First-principles data

Compound & Method & Remark & Result \\
\hline
R-3c AlF3(01-12) on Fd-3m C(100) & r²SCAN+rVV10 & - & work of separation 0.424 J/m²; shortest distance across 2.54 Å; interface dipole 0.706 eV \\
WP2(010) on a Cu(100) substrate, fit 4 & r²SCAN+rVV10 & - & work of separation 2.12 J/m²; shortest distance across 2.13 Å; contact potential 0.513 eV \\
cubic CdSe(110) on a CuGaS2(110) substrate & r²SCAN+rVV10 & - & work of separation 0.435 J/m²; shortest distance across 2.52 Å; interface dipole -0.356 eV \\
BaF2(110) on a RbPrSe2(10-14) substrate, fit 2 & r²SCAN+rVV10 & - & work of separation 0.639 J/m²; shortest distance across 2.43 Å; interface dipole -1.67 eV \\
Ba2ZnAs2(010) on a BaSe(100) substrate & r²SCAN+rVV10 & - & work of separation 0.823 J/m²; shortest distance across 3.26 Å; interface dipole -0.316 eV \\
rhombohedral Al2O3(0001) on an AgCoO2(0001) substrate & r²SCAN+rVV10 & - & work of separation 1.03 J/m²; shortest distance across 2.20 Å; interface dipole -0.316 eV \\
MgSe(100) on a SrTiO3(100) substrate & r²SCAN+rVV10 & - & work of separation 1.27 J/m²; shortest distance across 2.20 Å; interface dipole 3.34 eV \\
Rh2P(110) on a ScPd3(110) substrate & r²SCAN+rVV10 & - & work of separation 3.57 J/m²; shortest distance across 2.16 Å; contact potential 1.09 eV \\
Nb(110) on an Al4CO4(110) substrate, fit 2 & r²SCAN+rVV10 & this method failed a lab check: work of separation & work of separation 1.45 J/m² \\
trigonal Pr2O3(0001) on a TeO2(110) substrate & r²SCAN+rVV10 & - & work of separation 0.590 J/m²; shortest distance across 2.26 Å; interface dipole 0.176 eV \\
BaGeO3(001) on a TiO2(101) (P4_2/mnm) substrate, fit 2 & r²SCAN+rVV10 & - & work of separation 1.18 J/m²; shortest distance across 2.06 Å; interface dipole -2.57 eV \\
Pm-3m CoGa(110) on P4/mmm MnPt(110) & r²SCAN+rVV10 & - & work of separation 3.70 J/m²; shortest distance across 2.43 Å; contact potential 0.418 eV \\
InGaO3(10-12) on a PbTe(110) substrate, fit 2 & r²SCAN+rVV10 & - & work of separation 0.892 J/m²; shortest distance across 2.29 Å; interface dipole 1.10 eV \\
F-43m BAs(110) on F-43m ZnTe(110) & r²SCAN+rVV10 & - & work of separation 0.755 J/m²; shortest distance across 2.10 Å; interface dipole 0.816 eV \\
Ba3V2O8(0001) on a MgNb2O6(100) substrate & r²SCAN+rVV10 & - & work of separation 1.69 J/m²; shortest distance across 1.99 Å; interface dipole -1.27 eV \\
orthorhombic BaTiO3(100) on an InSe(0001) (P6_3/mmc) substrate & r²SCAN+rVV10 & - & work of separation 0.338 J/m²; shortest distance across 2.98 Å; interface dipole 0.138 eV \\
Bi4O7(010) on an Ag3PSe4(010) substrate & r²SCAN+rVV10 & - & work of separation 0.527 J/m²; shortest distance across 2.28 Å; interface dipole -1.75 eV \\
NbO(100) on a TiC(100) substrate & r²SCAN+rVV10 & - & work of separation 5.05 J/m²; shortest distance across 2.12 Å; contact potential -1.27 eV \\
Sc3InN(111) on a ZrS2(0001) substrate & r²SCAN+rVV10 & this method failed a lab check: work of separation & work of separation 1.87 J/m² \\
Ag2MoO4(110) on an InGaSb2(100) [zincblende (110)] substrate & r²SCAN+rVV10 & - & work of separation 0.985 J/m²; shortest distance across 1.89 Å; interface dipole -0.0244 eV \\
TiN(100) on an AlTi4N3(0001) substrate & r²SCAN+rVV10 & - & work of separation 3.10 J/m²; shortest distance across 2.11 Å; contact potential -1.99 eV \\
RuAl(110) on a KTbS2(10-14) substrate & r²SCAN+rVV10 & this method failed a lab check: work of separation & work of separation 1.45 J/m² \\
cubic ZnS(110) on a MgTe2O5(001) substrate & r²SCAN+rVV10 & - & work of separation 0.401 J/m²; shortest distance across 2.10 Å; interface dipole 1.21 eV \\
Fm-3m LiH(100) on F-43m InP(100), fit 2 & r²SCAN+rVV10 & - & work of separation 0.527 J/m²; shortest distance across 2.02 Å; interface dipole -1.08 eV \\